Calculated properties

At the optPBE-vdW level, arsenic replacing sulfur (AsS) (next to 1 Hf and 2 Ta) in HfTa<sub>2</sub>Pt<sub>2</sub>S<sub>10</sub> (P-1) (1-in-20 replacement) (remark: doubtful: it includes the strain energy of another functional's geometry) shows a substitutional energy of 1.8 eV.
According to GGA-PBEsol, CaY<sub>2</sub>GaO (P4/mmm) has a C33 of 148.7 GPa, a C44 of 54.12 GPa, a Poisson's ratio (Voigt–Reuss–Hill average) of 0.212, a longitudinal wave speed c<sub>L</sub> in a polycrystal of 5.636 km s⁻¹, an aggregate shear-wave velocity V<sub>S</sub> of 3.408 km s⁻¹ and a Θ<sub>D</sub> (elastic) of 412.0 K.
At the OFR2 level, neutral germanium on the tungsten site (GeW) in WRu<sub>3</sub>Ge<sub>4</sub> (R3) (32-atom cell, μ<sub>i</sub> = μ<sub>i</sub>(pure element)) (remark: doubtful: it includes the strain energy of another functional's geometry) shows a formation energy E<sub>f</sub> of 1.2 eV.
According to AK13, ScGa<sub>2</sub>CrO<sub>6</sub> (R3) (remark: doubtful) has a directionally averaged hole effective mass (harmonic mean) of 3.624 m_0.
According to EAM (force field), a (11-20) slab of Co<sub>2</sub>Pt<sub>2</sub>Ni<sub>3</sub> (R3m) (film thickness 5.2 Å) has a surface energy σ of 2.4 J m⁻².
At the PET-MAD-S 1.6 (machine-learned potential) level, the (110) surface of Hf2NbGa (P4/mmm) (7.3 Å film) shows a surface energy σ of 2.0 J m⁻².
At the r²SCAN level, a (1 0 0) slab of BeZnGe<sub>2</sub>As<sub>4</sub> (I-4) (film thickness 13.8 Å) shows a calculated min. direct gap of 1.109 eV.
At the r²SCAN level, Fr<sub>2</sub>PdH<sub>6</sub> (Fm-3m) shows an atomic volume of 21 Å³/atom.
According to LDA, tin replacing arsenic (SnAs) in ScAsS<sub>3</sub> (Pnma) (1-in-8 replacement) (remark: doubtful: the moment doesn't fit the electron count, so bands are partly filled on this k-mesh) has a calculated width of the largest electronic gap close to E<sub>F</sub> of 0.253 eV and a calculated E<sub>LUMO</sub> − E<sub>HOMO</sub> of 0.000 eV.
At the HSE06+D3(BJ) level, a free-standing 2D crystal of monoclinic TaMo3ReS10 (Cm) (thickness of 2 layers) (remark: doubtful) shows an E<sub>vac</sub> − E<sub>CBM</sub> of 4.7 eV.
According to HSE, copper replacing zinc (CuZn) in CaZnGe (P6<sub>3</sub>/mmc) (1-in-8 replacement) has a N(E) within ~0.4 eV of E<sub>F</sub> of 0.178 states/eV per atom.
According to HSE, the (11-20) surface of NiAg2Cu4 (R3m) (4.0 Å film) (remark: doubtful) has a N(E) within ~0.2 eV of E<sub>F</sub> of 0.205 states/eV per atom and a spin polarisation of the electronic states near the Fermi level of -6.31 %.
At the r²SCAN+D3(BJ) level, phosphorus replacing nitrogen (PN) (site 1 of 3) in Ta<sub>2</sub>Nb<sub>4</sub>CN<sub>5</sub> (P-6m2) (1-in-20 replacement) shows a N(E) within ~0.4 eV of E<sub>F</sub> of 0.286 states/eV per atom.
At the r²SCAN level, SrRuSb<sub>2</sub> (P4/nmm) shows an E<sub>f</sub> of -0.6 eV atom⁻¹.
At the r²SCAN level, a neutral Ge vacancy (next to 3 Au and 1 Ge) in Ba4Au5Ge3 (Cm) (36-atom cell) shows a N(E) within ~0.4 eV of E<sub>F</sub> of 0.360 states/eV per atom.
At the r²SCAN level, a neutral C-on-N antisite in ZrMo3C2N2 (C2/m) (32-atom cell) shows a N(E) within ~0.4 eV of E<sub>F</sub> of 0.314 states/eV per atom.
At the GGA-PBEsol level, the (110) surface of V2Au3 (P4/nmm) (4.6 Å film) (remark: not the ground state) shows a surface energy σ of 1.4 J m⁻².
According to r²SCAN+D3(BJ), arsenic replacing antimony (AsSb) (next to 3 Se and 3 Te) in Sb<sub>2</sub>Se<sub>2</sub>Te (R3m) (1-in-14 replacement) has a lattice parameter along the a axis of 4.098 angstrom, an average nearest-neighbor distance at the 6-coordinate dopant site of 2.932 angstrom and a relative change in mean atomic volume of -0.781 %.
According to r²SCAN, Mg substituting for Pd in B2 PdCu (Pm-3m) (12.5% Mg) has a N(E) within ~0.4 eV of E<sub>F</sub> of 0.324 states/eV per atom.
At the LDA level, La<sub>2</sub>Cd<sub>2</sub>PSbO<sub>2</sub> (P4mm) shows a calculated width of the largest electronic gap close to E<sub>F</sub> of 0.718 eV and a calculated E<sub>LUMO</sub> − E<sub>HOMO</sub> of 0.718 eV.
According to GGA-PBEsol, Ti3InAl2 (P4/mmm) has an atomic volume of 17 Å³/atom.
According to HSE, Co substituting for Sb (site 3 of 3) in hexagonal Sb2Te (P-3m1) (1 in 24) (remark: doubtful: it includes the strain energy of another functional's geometry) has a substitutional energy of 2.1 eV.
At the HSE level, a (1 0 0) slab of tetragonal BaO<sub>2</sub> (film thickness 15.1 Å) shows a surface energy σ of 1.0 J m⁻².
At the r²SCAN level, neutral scandium on the nickel site (ScNi) in ScZrNi<sub>2</sub> (Fm-3m) (32 atoms/cell) shows a N(E) within ~0.4 eV of E<sub>F</sub> of 0.891 states/eV per atom.
At the PET-OMat-S (machine-learned potential) level, Cd<sub>2</sub>Zn<sub>4</sub>STe<sub>5</sub> (Cm) shows a G<sub>VRH</sub> of 18.88 GPa, a VRH Young's modulus of 49.22 GPa, a Poisson's ratio (Voigt–Reuss–Hill average) of 0.303, a longitudinal wave speed c<sub>L</sub> in a polycrystal of 3.541 km s⁻¹, an aggregate shear-wave velocity V<sub>S</sub> of 1.882 km s⁻¹ and a Θ<sub>D</sub> (elastic) of 201.5 K.
According to r²SCAN, tungsten replacing scandium (WSc) (next to 4 Ga, 3 Pd and 1 Rh) in Sc<sub>4</sub>RhPdGa<sub>2</sub> (R-3m) (1-in-16 replacement) has a substitutional energy of 2.6 eV.
At the HSE level, Cl substituting for O (site 4 of 6) in ZrW2O8 (Pmn21) (1 in 32) shows a substitutional energy of 1.9 eV.
At the HSE level, a neutral Nb-on-Al antisite (8-fold site) in NbCo2Al3 (P4/mmm) (24-atom cell, from the pure elements) (remark: doubtful: it includes the strain energy of another functional's geometry) shows a formation energy E<sub>f</sub> of 1.5 eV.
At the GGA-PBEsol level, the (101) surface of BaMn2Ge2 (I4/mmm) (7.7 Å film) shows a surface energy σ of 1.0 J m⁻².
At the GGA-PBEsol level, a (100) slab of CaLa<sub>2</sub>Pd (ca. 11 Å thick, in the ordered crystal's own setting, outermost Ca sites occupied by Ba) shows a mean nearest-neighbour distance of 2.955 angstrom, a vertical distance between the top and bottom atoms of 11.19 angstrom and a distance from a substituted site to the nearest host atom in the film of 3.728 angstrom.
According to LDA, a (1 0 0) slab of Zr<sub>3</sub>Cu<sub>4</sub>Al<sub>2</sub> (C2/m) (film thickness 8.7 Å) has a WF of 3.8 eV.
At the MS-B86bl level, YRhPt (Imma) shows a N(E) within ~0.4 eV of E<sub>F</sub> of 0.738 states/eV per atom.